Simulation summary

Formula & Symmetry & System & Method & Remark & Magnetic moment [Bohr magnetons per atom] \\
\hline
AgMnO2 & C2/m & +1% biaxial strain in the (100) plane & GGA-PBEsol & not the ground state & 0.98 \\
CoNi₄Pd & P3m1 & uniaxial strain ∥ [11-20]: -1.2% & HSE06 hybrid DFT & doubtful: the cell isn't fully relaxed & 0.98 \\
CoNiZn₂ & C2/m & - & GGA-PBEsol & - & 0.35 \\
O₄Rb₄Ru & C2/m & sheared by +1.12% between the [100] and [010] axes & HSE06 hybrid DFT & - & 0.22 \\